First-principles data

* KBaY(BO3)2 [R3m]: r2SCAN meta-GGA magnetization M 0.0 μ_B/atom
* HgCdSe2 [R3m]: r2SCAN+rVV10 magnetization M 0.0 μ_B/atom